DFT results

| compound | space group | case | theory | remark | surface energy per unit area [J/m^2] |
|---|---|---|---|---|---|
| Pb2Lu | I4/mmm | (1 0 0) surface plane, t_film = 5.8 Å | LDA (VWN) | doubtful: it includes the strain energy of another functional's geometry | 0.8 |
| Y2Cu2O5 | C2/m | (100) surface, 22.9 Å film | r2SCAN | - | 0.8 |
| NiCo3 | I4/mmm | (1 0 0) surface plane, t_film = 5.2 Å | SevenNet-l3i5 (machine-learned potential) | - | 2.5 |
| Cu3AgPd2 | P4/mmm | (1 0 1) surface plane, t_film = 8.5 Å | PET-OMat-S (machine-learned potential) | - | 1.5 |